First-principles data

crystal	symmetry	case	theory	remark	result
molybdenum	Im-3m, no. 229	pair of substitutional tungsten (replacing molybdenum) and interstitial carbon atoms, 108-site cell, d_pair = 3.94 Å, 1 host neighbor in common, CN(C–Mo) = 6	r²SCAN	not checked against measurements	binding energy (positive for attraction) -0.032 eV
one Nb atom on free-standing monolayer 1T-HfS2 with two S vacancies, one in each face and as close as they can be	-	-	RPBE on r2SCAN+rVV10 geometries	the same calculation in r2SCAN+rVV10 missed its lab check	binding energy at the most stable site, relative to the free atom (positive = bound) 4.88 eV; energy at the top of the pass-through barrier, relative to the atom far from the sheet -2.77 eV; ΔE at the most stable site, relative to an adatom on the defect-free sheet -0.55 eV; energy at the through-sheet saddle point with respect to an adatom on the defect-free sheet 1.56 eV
Ru	P63/mmc	H-N pair (interstitial H and interstitial N), 96-site supercell, 4.26 Å apart, sharing no host neighbours, H beside 6 Ru, N beside 6 Ru	r²SCAN	not checked against measurements	binding energy (positive for attraction) 0.009 eV
cobalt	Fm-3m, no. 225	interstitial C paired with interstitial H, separated by 3.56 Å, 1 host atom adjacent to both, 6 Co around C, 6 Co around H, 108-site supercell	RPBE on rescaled r2SCAN geometries	not checked against measurements	binding energy (positive for attraction) 0.022 eV
copper	Fm-3m, no. 225	substitutional Mn-P pair (both on Cu sites), 108-site cell, d_pair = 3.59 Å, site-to-site distance 3.57 Å, 4 host neighbors in common	RPBE on rescaled r2SCAN geometries	the same calculation in r2SCAN missed its lab check on indium's pairs in Cu and Ag	binding energy (positive for attraction) -0.017 eV
one Na adatom on freestanding perfect 1H-WSe2 monolayer with the in-plane lattice expanded by 2% biaxially	-	-	RPBE on r2SCAN+rVV10 geometries	the same calculation in r2SCAN+rVV10 missed its lab check	binding energy at the most stable site, relative to the free atom (positive = bound) 0.43 eV; energy at the top of the pass-through barrier, relative to the atom far from the sheet 4.72 eV
Ir	Fm-3m	Si-O pair (Si on Ir's site and O off-centre on a vacant Ir site), 108-site supercell, 4.26 Å apart, on lattice sites 4.72 Å apart, sharing 1 host neighbour, O beside 3 Ir	r²SCAN	this method missed its lab check on indium's pairs in Cu and Ag; may include binding to the vacancy beside O; the interaction reaches far, so further shells and periodic images may matter	binding energy (positive for attraction) 0.122 eV
Nb	Im-3m	Ta-O pair (Ta on Nb's site and interstitial O), 108-site supercell, 5.07 Å apart, sharing 1 host neighbour, O beside 6 Nb	PBEsol on rescaled r2SCAN geometries	not checked against measurements	binding energy (positive for attraction) 0.051 eV
rhodium metal	Fm-3m, no. 225	pair of substitutional titanium (replacing rhodium) and interstitial hydrogen atoms, supercell with 108 lattice sites	RPBE on rescaled r2SCAN geometries	not checked against measurements	maximum binding energy among the configurations examined (attraction positive) 0.042 eV
one B atom on suspended monolayer h-BN containing a six-atom single-ring pore edged by 6 atoms, each terminated with one H	-	-	RPBE-D3(0) on r2SCAN+rVV10 geometries	barely checked against measurements; a lower state that displaces an atom of the sheet isn't counted	adsorption energy at the most favorable site (isolated-atom reference, positive if exothermic) 1.13 eV; ΔE vs a pristine-sheet adatom (deepest site) -0.57 eV
one Mg atom on free-standing monolayer 1T-SnS2 with one S vacancy in the upper face	-	-	HSE06+rVV10 on r2SCAN+rVV10 geometries	the same calculation in r2SCAN+rVV10 missed its lab check; a lower state that displaces an atom of the sheet isn't counted	binding energy at the most stable site, relative to the free atom (positive = bound) 2.84 eV; ΔE at the most stable site, relative to an adatom on the defect-free sheet -0.67 eV
isolated Cd atom on defective free-standing ML 1H-MoSe2 (one V_Se, upper Se sublayer)	-	-	HSE06+rVV10 on r2SCAN+rVV10 geometries	the same calculation in r2SCAN+rVV10 missed its lab check	binding energy at the most stable site, relative to the free atom (positive = bound) 1.35 eV; energy at the top of the pass-through barrier, relative to the atom far from the sheet 3.54 eV; ΔE at the most stable site, relative to an adatom on the defect-free sheet -1.09 eV; energy at the through-sheet saddle point with respect to an adatom on the defect-free sheet 3.80 eV
single Cs atom on freestanding 1T-ZrS2 monolayer with one S vacancy in the top S layer	-	-	rev-vdW-DF2 on r2SCAN+rVV10 geometries	the same calculation in r2SCAN+rVV10 missed its lab check; a site away from the opening is lower	binding energy at the most stable site, relative to the free atom (positive = bound) 2.83 eV; ΔE at the most stable site, relative to an adatom on the defect-free sheet 0.19 eV
nickel monoaluminide	Pm-3m, no. 221	Ru on one Ni site paired with O displaced from the center of a second, vacant Ni site, CsCl-type structure, 108-site supercell, pair separation 4.34 Å, ideal site separation 4.96 Å, 1 shared host neighbour(s), O coordinated by 4 Al and 1 Ni	PBEsol on rescaled r2SCAN geometries	not checked against measurements; may include binding to the vacancy beside O	binding energy (positive for attraction) 0.045 eV
single Sr atom on freestanding 1T-ZrS2 monolayer with one S vacancy in the top S layer	-	-	rev-vdW-DF2 on r2SCAN+rVV10 geometries	the same calculation in r2SCAN+rVV10 missed its lab check	binding energy at the most stable site, relative to the free atom (positive = bound) 3.45 eV; energy at the top of the pass-through barrier, relative to the atom far from the sheet 0.04 eV; ΔE at the most stable site, relative to an adatom on the defect-free sheet 0.34 eV; energy at the through-sheet saddle point with respect to an adatom on the defect-free sheet 3.83 eV
one C atom on free-standing monolayer h-BN with a vacancy cluster of one N and its three nearest neighbours	-	-	rev-vdW-DF2 on r2SCAN+rVV10 geometries	barely checked against measurements	adsorption energy at the most favorable site (isolated-atom reference, positive if exothermic) 9.72 eV; ΔE vs a pristine-sheet adatom (deepest site) -8.58 eV
RuAl	Pm-3m	N-N pair (interstitial N), CsCl type structure, 108-site supercell, 3.65 Å apart, sharing 1 host neighbour, each N beside 2 Al and 4 Ru	PBEsol on rescaled r2SCAN geometries	not checked against measurements	binding energy (positive for attraction) -0.083 eV
Cs single atom on freestanding 1H-MoS2 (monolayer) with a 21.8° tilt grain boundary of 5-7 dislocation cores and S-S bonds	-	-	r2SCAN+rVV10	this method missed its lab check	binding energy at the most stable site, relative to the free atom (positive = bound) 3.40 eV; energy at the top of the pass-through barrier, relative to the atom far from the sheet 6.74 eV; adsorption energy at the most stable site relative to bulk Cs, negative if more stable than the bulk -2.62 eV; formation energy of the pass-through transition state, referenced to bulk Cs 7.52 eV; ΔE at the most stable site, relative to an adatom on the defect-free sheet -1.22 eV; energy at the through-sheet saddle point with respect to an adatom on the defect-free sheet 8.92 eV
isolated Sc atom on free-standing monolayer h-BN with a 55-77 Stone-Wales defect	-	-	r2SCAN+rVV10	this method missed its lab check	binding energy at the most stable site, relative to the free atom (positive = bound) 5.00 eV; adsorption energy at the most stable site relative to bulk Sc, negative if more stable than the bulk -0.80 eV; ΔE at the most stable site, relative to an adatom on the defect-free sheet -4.35 eV
one Ca atom on free-standing monolayer 1H-MoS2 with a 21.8° tilt boundary of pentagons and heptagons, with Mo-Mo bonds	-	-	HSE06+rVV10 on r2SCAN+rVV10 geometries	the same calculation in r2SCAN+rVV10 missed its lab check	binding energy at the most stable site, relative to the free atom (positive = bound) 5.00 eV; ΔE at the most stable site, relative to an adatom on the defect-free sheet -3.46 eV
CuAl2	I4/mcm	Ti-N pair (Ti on Al's site and interstitial N), θ phase structure, 96-site supercell, 1.92 Å apart, sharing 1 host neighbour, N beside 3 Al	PBEsol on rescaled r2SCAN geometries	not checked against measurements; may not be converged with the k-mesh	binding energy (positive for attraction) 0.099 eV
single Ga atom on freestanding pristine monolayer PtSe2 in the 1T phase	-	-	r2SCAN+rVV10	this method missed its lab check; may not be converged; at its deepest site the atom has taken the place of one Pt, which it pushed off	binding energy at the most stable site, relative to the free atom (positive = bound) 2.79 eV; adsorption energy at the most stable site relative to bulk Ga, negative if more stable than the bulk 0.24 eV
individual Si atom on an unsupported graphene layer without defects	-	-	r2SCAN+rVV10	barely checked against measurements	adsorption energy at the most favorable site (isolated-atom reference, positive if exothermic) 0.57 eV
one Se atom on free-standing monolayer h-BN with a four-atom hole (one N and its three neighbours) whose 6 rim atoms each carry one H	-	-	r2SCAN+rVV10	barely checked against measurements	adsorption energy at the most favorable site (isolated-atom reference, positive if exothermic) 0.72 eV; ΔE vs a pristine-sheet adatom (deepest site) -0.27 eV